Simulation summary

compound	symmetry	case	theory	remark	maximum zone-center phonon frequency (no LO-TO splitting) [cm-1]
CdZr3O	Cmcm	-	PET-MAD-S 1.6 (machine-learned potential)	without LO-TO splitting	424
rock-salt chromium monocarbide	-	ε_biax = -2% in the (001) plane	PBEsol	without LO-TO splitting	552
Pb3ZnSe4	P-43m	-	GFN1-xTB (tight binding)	without LO-TO splitting	158
TaZn3	P-6m2	-	PET-OMat-S (machine-learned potential)	without LO-TO splitting	210
Ga4Al3NAs6	R3m	-	MACE-MPA-0 (machine-learned potential)	without LO-TO splitting	577
V7Rh6	R-3m	-	SevenNet-0 (machine-learned potential)	without LO-TO splitting	371
Zr5Cu3	P4/mmm	-	PBEsol	without LO-TO splitting	211
KGeBi	P63mc	-	PET-OMat-S (machine-learned potential)	without LO-TO splitting	177
MgCu3	Pmmn	-	PBEsol	without LO-TO splitting	306
Hf4GaO8	F-43m	-	PBEsol	without LO-TO splitting	574
C4H3N3	Pc	1.5 GPa	r²SCAN+D3(BJ)	without LO-TO splitting	3279
CClF3 (R-13)	Cmc2_1	4 GPa	r²SCAN+D3(BJ)	without LO-TO splitting	1171
C10F8	P2_1/c	-	rVV10	without LO-TO splitting	1628
Zr3SiAs	Cmcm	-	PET-OMat-S (machine-learned potential)	without LO-TO splitting	339
RbK2Cu3As2	R-3m	-	PBEsol	without LO-TO splitting	294
WPd2Au	R-3m	-	HSE06	without LO-TO splitting	199